Crystal & Symmetry & Method & Result \\
\hline
Ga2ZnCu4Ti & P4/mmm, #123 & r²SCAN & interband imaginary permittivity ε″ at 0.5 eV 47; interband imaginary permittivity ε″ at 0.75 eV 39; interband imaginary permittivity ε″ at 1 eV 32; interband imaginary permittivity ε″ at 1.25 eV 32; interband imaginary permittivity ε″ at 1.5 eV 35; interband imaginary permittivity ε″ at 2 eV 25 \\
Ba2FeN2 & C2/m & r²SCAN & CBM effective mass 0.60 m₀ \\
HfMnSr2O6 & P4/mmm, #123 & r2SCAN+U & m*_DOS (electrons) 1.3 m₀; effective density of states in the conduction band at room temperature 3.6e+19 cm^-3; energy of the next same-spin conduction band above the lowest conduction band 1.42 eV; effective mass of holes 2.0 m₀; mh* (DOS) 4.1 m₀; Nv at room temperature 2.1e+20 cm^-3 \\
W2NiLi2O8 & P-1, #2 & r2SCAN+U shifted to the HSE06 gap & long-wavelength refractive index 2.13; ε_inf 4.55; real refractive index (589 nm) 2.19; long-wavelength Δn 0.122; birefringence at a wavelength of 589 nm 0.138; Abbe number Vd 27 \\
ZnPtNb & P63/mmc, #194 & r²SCAN & E_f -0.59 eV per atom \\
ordered Na0.5Li0.5InCl2 & P1, #1 & r2SCAN+SOC & bandgap (r2SCAN, SOC included) 1.56 eV \\
Ni14VSb & P4/mmm, #123 & r²SCAN & net magnetization 0.38 T; spin polarization at EF -79 % \\
Sc2NSe & R-3m, #166 & r²SCAN & bare plasma frequency ωpl 3.76 eV; rms electron group velocity at EF 4.39 ×10⁵ m/s; electrical resistivity times electron MFP 15.8 ×10⁻¹⁶ Ω m²; min. plasma freq. 2.23 eV; largest principal plasma frequency 4.33 eV; ρλ product along the best axis 12.1 ×10⁻¹⁶ Ω m² \\